DFT results

1. Co11 Ge5 Mn4 (space group R3̄m): r²SCAN formation energy -0.2 eV atom⁻¹